compound; space group; system; functional; remark; result
BiP5; P21/m; holes; r²SCAN + SOC; The undoped crystal's own electrons and holes change the coefficient by 10 μV/K or more up to 10²⁰ per cm³ at 300 K, up to 10²⁰ at 600 K and up to 10²⁰ at 900 K, and the second set's often at heavier doping and lower temperature too. Those values, of which some even have their sign reversed, hang on the overlap, and on giving electrons and holes the same relaxation time. r2SCAN can close a real gap. HSE06 gives these bands no gap; "S (600 K, doping 1e+18 cm⁻³) -8 uV/K; S (600 K, doping 1e+19 cm⁻³) -7 uV/K; S (600 K, doping 1e+20 cm⁻³) 11 uV/K; S (600 K, doping 1e+21 cm⁻³) 38 uV/K"
tetragonal Ag2MgSiSe4; I-42m, #121; holes in the valence band; HSE06 + SOC; -; "S (600 K, doping 1e+18 cm⁻³) 698 uV/K; S (600 K, doping 1e+19 cm⁻³) 500 uV/K; S (600 K, doping 1e+20 cm⁻³) 305 uV/K; S (600 K, doping 1e+21 cm⁻³) 128 uV/K"
antifluorite Na2S; Fm-3m; electrons; r²SCAN + SOC; -; "S (600 K, doping 1e+18 cm⁻³) -435 uV/K; S (600 K, doping 1e+19 cm⁻³) -243 uV/K; S (600 K, doping 1e+20 cm⁻³) -87 uV/K"
Sb2O3; Pccn; electrons; HSE06 + SOC; -; "S (600 K, doping 1e+18 cm⁻³) -553 uV/K; S (600 K, doping 1e+19 cm⁻³) -357 uV/K; S (600 K, doping 1e+20 cm⁻³) -181 uV/K; S (600 K, doping 1e+21 cm⁻³) -61 uV/K"
anorthite (CAS2); P-1, #2; holes in the valence band; HSE06 + SOC; The holes are so heavy that they may hop rather than move in bands, which the calculation assumes; "S (600 K, doping 1e+18 cm⁻³) 801 uV/K; S (600 K, doping 1e+19 cm⁻³) 603 uV/K; S (600 K, doping 1e+20 cm⁻³) 404 uV/K; S (600 K, doping 1e+21 cm⁻³) 208 uV/K"
tetragonal Cu2CdSiSe4; I-42m, #121; holes in the valence band; HSE06 + SOC; -; "S (600 K, doping 1e+18 cm⁻³) 641 uV/K; S (600 K, doping 1e+19 cm⁻³) 444 uV/K; S (600 K, doping 1e+20 cm⁻³) 257 uV/K; S (600 K, doping 1e+21 cm⁻³) 121 uV/K"
Sr4Hf3TiO12; P-1; holes; r²SCAN + SOC; -; "S (600 K, doping 1e+18 cm⁻³) 829 uV/K; S (600 K, doping 1e+19 cm⁻³) 630 uV/K; S (600 K, doping 1e+20 cm⁻³) 433 uV/K; S (600 K, doping 1e+21 cm⁻³) 239 uV/K"
Ag2HgSiSeS3; Cm; holes; r²SCAN + SOC; The undoped crystal's own electrons and holes change the coefficient by 10 μV/K or more up to 10¹⁸ per cm³ at 600 K and up to 10¹⁹ at 900 K, and the second set's often at heavier doping and lower temperature too. Those values, of which some even have their sign reversed, hang on the gap, and on giving electrons and holes the same relaxation time. r2SCAN usually makes a gap too narrow. HSE06 gives these bands a gap of 1.33 eV; "S (600 K, doping 1e+18 cm⁻³) 639 uV/K; S (600 K, doping 1e+19 cm⁻³) 462 uV/K; S (600 K, doping 1e+20 cm⁻³) 267 uV/K; S (600 K, doping 1e+21 cm⁻³) 102 uV/K"
CrVO4-type thallium(III) phosphate; -; holes in the valence band; r²SCAN + SOC; -; "S (600 K, doping 1e+18 cm⁻³) 720 uV/K; S (600 K, doping 1e+19 cm⁻³) 522 uV/K; S (600 K, doping 1e+20 cm⁻³) 328 uV/K; S (600 K, doping 1e+21 cm⁻³) 158 uV/K"
orthorhombic YGaTe3; Ama2, #40; conduction electrons; HSE06 + SOC; -; "S (600 K, doping 1e+18 cm⁻³) -454 uV/K; S (600 K, doping 1e+19 cm⁻³) -262 uV/K; S (600 K, doping 1e+20 cm⁻³) -122 uV/K; S (600 K, doping 1e+21 cm⁻³) -55 uV/K"
orthorhombic MgCuP; Pnma, #62; conduction electrons; r²SCAN + SOC; The undoped crystal's own electrons and holes change the coefficient by 10 μV/K or more up to 10¹⁸ per cm³ at 300 K, up to 10¹⁹ at 600 K and up to 10²⁰ at 900 K, and the second set's often at heavier doping and lower temperature too. Those values hang on the gap, and on giving electrons and holes the same relaxation time. r2SCAN usually makes a gap too narrow. HSE06 gives these bands a gap of 0.50 eV; "S (600 K, doping 1e+18 cm⁻³) -28 uV/K; S (600 K, doping 1e+19 cm⁻³) -178 uV/K; S (600 K, doping 1e+20 cm⁻³) -133 uV/K"
Li6O(PO4)Cl; F-43m; electrons; r²SCAN + SOC; -; "S (600 K, doping 1e+18 cm⁻³) -514 uV/K; S (600 K, doping 1e+19 cm⁻³) -318 uV/K; S (600 K, doping 1e+20 cm⁻³) -140 uV/K"
monoclinic ZnGeAsP; Cc, #9; conduction electrons; r²SCAN + SOC; -; "S (600 K, doping 1e+18 cm⁻³) -572 uV/K; S (600 K, doping 1e+19 cm⁻³) -377 uV/K; S (600 K, doping 1e+20 cm⁻³) -207 uV/K; S (600 K, doping 1e+21 cm⁻³) -91 uV/K"
rhombohedral antimony trisulfide (Sb2S3); R-3m, #166; conduction electrons; HSE06 + SOC; -; "S (600 K, doping 1e+18 cm⁻³) -456 uV/K; S (600 K, doping 1e+19 cm⁻³) -264 uV/K; S (600 K, doping 1e+20 cm⁻³) -101 uV/K"
orthorhombic ordered Cd0.5Zn0.5S; Pna2_1, #33; conduction electrons; r²SCAN + SOC; -; "S (600 K, doping 1e+18 cm⁻³) -367 uV/K; S (600 K, doping 1e+19 cm⁻³) -181 uV/K; S (600 K, doping 1e+20 cm⁻³) -57 uV/K"
ZnIn2SnSb4; I-42m; holes; HSE06 + SOC; -; "S (600 K, doping 1e+18 cm⁻³) 138 uV/K; S (600 K, doping 1e+19 cm⁻³) 283 uV/K; S (600 K, doping 1e+20 cm⁻³) 125 uV/K"